Simulation summary

Meep, on r2SCAN+U with the gap of HSE06 run on ludwigite-type Cu₂GaO₅B, gap: HSE06, wavelength: 233, period: 94, width: 28, height: 141 finished: wire-grid extinction ratio at 233 nm = 9.7 dB, wire-grid transmittance at 233 nm = 68 %